Simulation summary

With r²SCAN, we obtain for La2Pt3AlSi4 in P-4m2 an unscreened Drude plasma energy of 4.53 eV, a minimum unscreened plasma energy over polarizations of 2.42 eV, a ħω of the lowest plasmon of 15.94 eV, a percentage of solar radiation absorbed by an opaque slab of 46 %, a fraction of daylight transmitted by a 10-nm-thick film of 29 % and a hyperbolic window width of 0.00 eV.
With r²SCAN, we obtain for La2YHfN4 in P2/m a number of 5d electrons per hafnium atom in filled states of 2.0, an E_F-referenced center of mass of the occupied Hf 5d partial DOS of -3.43 eV, a number of 2p electrons per nitrogen atom in filled states of 4.1 and an E_F-referenced center of mass of the occupied N 2p partial DOS of -3.09 eV.
Calculations on ScZrSb2 in R-3m with r²SCAN+rVV10 yield a bulk modulus B of 85 GPa.
Calculations on 193Ir Mössbauer spectroscopy of WRh5Ir4 in P1 with r²SCAN yield an average isomer shift relative to Ir metal of 0.52 mm/s.
Calculations on Zr4FeIr in I422 with r²SCAN yield a Bader volume averaged over Zr sites of 17.9 Å3, a Bader volume averaged over Fe sites of 20.3 Å3 and a Bader volume averaged over Ir sites of 27.1 Å3.
Calculations on Lu(OH)2Br in P21/m with r²SCAN+rVV10 shifted to the HSE06 gap yield an index of refraction at 589 nm approximately perpendicular to the bc-plane of 1.88, a refractive index along the b axis at 589 nm of 1.96 and a refractive index at 589 nm at 6° to the c axis of 1.98.
With r²SCAN+rVV10, we obtain for C3H6KNO5 in P21/c an electron effective mass along b of 3.3 m0, an electron effective mass along an axis tilted 11 degrees from [10−1] of 3.6 m0 and an electron effective mass along an axis tilted 17 degrees from [101] of 5.7 m0.
Calculations on Zr3TiO8 in I-42m with r²SCAN (remark: elastically unstable) yield a mass density of 5.61 g/cm3.
Calculations on Ba4ZnSi3 in Pmm2 with r²SCAN yield a density of states at the Fermi level of 0.28 per eV per atom.
Calculations on RbTl2MoF6 in P21/c with r²SCAN+U yield a magnitude of the Mo spin magnetic moment with spin-orbit coupling of 1.76 μB and a net spin moment with SOC of 3.00 μB per formula unit.
With r²SCAN, we obtain for LaRh4Ga6 in P-6m2 an enthalpy of formation of -0.69 eV per atom.
Calculations on ScInSn2Cl8 in P-1 with r²SCAN+rVV10 yield a Bader volume averaged over Sc sites of 9.6 Å3, a Bader volume averaged over In sites of 29.8 Å3, a Bader volume averaged over Sn sites of 23.8 Å3 and a Bader volume averaged over Cl sites of 29.5 Å3.
With r²SCAN, we obtain for MnPd4Au7 in P-1 a stiffness coefficient c24 of 0.2 GPa, a stiffness coefficient c25 of -14.0 GPa, a stiffness coefficient c26 of 0.7 GPa, a stiffness coefficient c34 of 0.9 GPa, a stiffness coefficient c35 of -3.2 GPa and a stiffness coefficient c36 of -1.2 GPa.
Calculations on NdSbTe in P4/nmm with r²SCAN+rVV10 yield a wavelength at the reflectance minimum of 570 nm and a reflectivity at the dip of 28 %.
Calculations on MoB2O6 in Ibam with r²SCAN yield an energy separation ΔE to the next valence band of 0.13 eV.
Calculations on L12 TiZn3 with r²SCAN yield a stiffness coefficient c11 of 134 GPa, a stiffness coefficient c12 of 101 GPa and a stiffness coefficient c44 of 85.9 GPa.
With r²SCAN, we obtain for Y2Mg3Zn2 in C2/m an interband contribution to ε_2 at 3 eV of 7.9 and an interband contribution to ε_2 at 5 eV of 5.1.
Calculations on Rb2MgTe2 in Ibam with r²SCAN yield a r²SCAN bandgap excluding SOC of 2.86 eV.
Calculations on BaHfSi3O9 in P-6c2 with r²SCAN yield a DOS effective mass m_d* of the conduction band of 0.66 m0, an effective density of states in the conduction band at 300 K of 1.3e+19 cm^-3, a splitting between the lowest and second-lowest conduction bands of 0.66 eV, a hole effective mass m_p* of 3.1 m0, a density of states effective mass of holes of 7.3 m0 and a N_V (300 K) of 4.9e+20 cm^-3.
Calculations on AgPdInO4 in Imma with r²SCAN yield a formation energy relative to the convex hull of 74 meV per atom, a cohesive energy of 3.85 eV per atom and a mass density of 7.07 g/cm3.
Calculations on YbPtSn in P-62m with r²SCAN yield an interband contribution to ε_2 at 0.5 eV of 59, an interband contribution to ε_2 at 0.75 eV of 53, an interband contribution to ε_2 at 1 eV of 20, an interband contribution to ε_2 at 1.25 eV of 15, an interband contribution to ε_2 at 1.5 eV of 21 and an interband contribution to ε_2 at 2 eV of 17.
Calculations on Ag2CdSiSe3S in Cm with r²SCAN+rVV10 yield a Bader volume averaged over Ag sites of 22.7 Å3, a Bader volume averaged over Cd sites of 21.6 Å3, a Bader volume averaged over Si sites of 8.0 Å3, a Bader volume averaged over Se sites of 31.0 Å3 and a Bader volume averaged over S sites of 26.7 Å3.
Calculations on Cu2Au in Cmcm with r²SCAN yield an enthalpy of formation of -0.04 eV per atom.
Calculations on Ca2GaGe in Amm2 with r²SCAN yield an enthalpy of formation of -0.70 eV per atom.